InGaZnO4 in P2/m, Zr on Ga's site, Ga and Zn ordered in rows, charge +1, atom: O with 1 Ga at 1.89 Å, 2 Zn at 2.03 to 2.04 Å and 1 Zr at 2.21 Å, 2.2 Å from the defect / r2SCAN ΔSCF (remark: such values missed their lab check) / ΔE_B(O 1s) relative to the same site in the perfect lattice: 0.73 eV / ΔE_B(O 1s) relative to the perfect-crystal O site average: 0.81 eV / O 1s BE shift due to initial-state effects, relative to the same lattice site in the pristine bulk: 0.72 eV / screening contribution to the O 1s binding-energy shift with respect to the corresponding site in the pristine crystal: 0.01 eV
non-crystalline In–Ga–Zn oxide with [In]:[Ga]:[Zn] = 5:1:6, O atom (neighbours Ga at 1.89 Å (which has 4 O), Zn at 1.90 Å (4 O), In at 2.17 Å (4 O), In at 2.36 Å (6 O); 2.44 Å from the defect) at interstitial H (charge -1; as H on metal; nearest metals Zn at 1.9 Å, In at 2.0 Å, In at 2.2 Å, Zn at 3.2 Å and Ga at 3.3 Å) / LAK ΔSCF on r2SCAN geometries (remark: not checked against measurements; a learned potential made the glass; usually not the lowest form at this charge; without the cell's charged background, about 0.2 eV higher per unit of positive charge) / O 1s core-level shift (CLS) from the mean O binding energy in the pristine film: 0.67 eV
(101) surface of α-cristobalite SiO2 bearing 2.4 trimethylsiloxy and 2.4 OH groups per square nanometer, O atom (in a molecule with no bond to the surface; bonded to H and C; accepting an H bond from O, donating an H bond to O) of intact adsorbed MeOH, adsorbed at an areal density of 0.61/nm² / r2SCAN ΔSCF on r2SCAN+rVV10 geometries (remark: not checked against measurements; one of several forms of this termination) / O 1s core-electron binding energy shift (ΔCEBE) relative to O bonded to H and C in an isolated methanol molecule: -1.28 eV / initial-state part of the O 1s shift (relative to O bonded to H and C in gaseous MeOH): 0.21 eV / final-state (screening) part of the O 1s shift (relative to O bonded to H and C in gaseous MeOH): -1.49 eV
hydroxylated monoclinic HfO2(-111), with 2.3 terminal OH and 2.3 bridging OH per nm², O atom (bonded to H and C; donating an H bond to O) of intact adsorbed EtCOOH, coverage 0.76 per nm² / HSE06 ΔSCF on r2SCAN+rVV10 geometries (remark: not checked against measurements; at best metastable, as a reacted form is lower) / core-level O 1s binding-energy shift (relative to O bonded to H and C in gaseous EtCOOH): -1.83 eV